crystal & symmetry & functional & result \\
\hline
C$_{12}$H$_{22}$O$_4$Pb & P$\bar{1}$ & r2SCAN+rVV10 & CB effective mass m$_n$* within the layers 2.1 mₑ; DOS effective mass m$_d$* of the conduction band 2.7 mₑ; effective DOS N$_c$ (T = 300 K) 1.1e+20 cm^-3; CB1–CB2 separation 0.17 eV; effective hole mass 3.3 mₑ; effective mass of holes within the layers 2.2 mₑ \\
ScHf2Zr & R3m & r2SCAN meta-GGA & Bader volume averaged over Sc sites 14.8 Å³; Bader volume averaged over Hf sites 28.1 Å³; Bader volume averaged over Zr sites 20.4 Å³ \\
K4CaNp3O12 & Im-3m & r2SCAN+U & principal component of the electric field gradient at the potassium site 0.65 ×10²¹ V/m²; electric field gradient asymmetry η at the potassium nucleus 0.00; K quadrupolar coupling magnitude 0.948 MHz; position of the highest-frequency peak in the potassium NQR spectrum 0.474 MHz; principal component of the electric field gradient at the calcium site 0.00 ×10²¹ V/m² \\
O1-NiO$_2$ & - & r2SCAN+U+rVV10 & average Bader charge of Ni 1.54 e; average Bader charge of O -0.77 e \\
Pt$_5$Y$_2$B & Cm & r2SCAN meta-GGA & d$_{NN}$(Pt–B) 2.08 Å; d$_{NN}$(Y–Pt) 2.86 Å \\
PaYNaS$_4$ & Imma & r2SCAN+rVV10 & electron effective mass along [100] 0.86 mₑ; electron m* (∥ b) 1.6 mₑ; c-axis electron effective mass 1.9 mₑ \\
NpPdLi$_2$O$_6$ & R3 & r2SCAN meta-GGA & computed smallest direct gap 1.03 eV; computed band gap with SOC 0.95 eV \\
TlK$_3$Po$_2$ & Ibam & r2SCAN+rVV10 & energy above the ground-state hull 30 meV atom⁻¹; energy of cohesion 2.51 eV/atom; density 4.95 g cm⁻³; ΔE$_f$ with SOC -0.777 eV/atom \\